Simulation summary

[HSE] SrCd3C4N8 (R-3m) (remark: doubtful: it includes the strain energy of another functional's geometry): energy of mixing from CdCN2 and SrCN2 in the R-3m structure = 14.80 meV/atom